Computed values

Task: estimate the r2SCAN result for sodium zinc trihydroxide (space group No. 106).
Answer: ∂E_g/∂p 46.7 meV/GPa, theoretical dE_g/d ln V -1.81 eV, theoretical rate of change of the minimum vertical gap with the natural logarithm of volume -2.60 eV and bulk modulus B 38.8 GPa

Q: What does r²SCAN+rVV10 give for C₁₈H₂₀N₄O₈ (space group No. 2)?
A: The ∂E_g/∂p is -124 meV/GPa, the theoretical dE_g/d ln V is 1.64 eV, the theoretical rate of change of the minimum vertical gap with the natural logarithm of volume is 1.53 eV and the bulk modulus B is 13.3 GPa.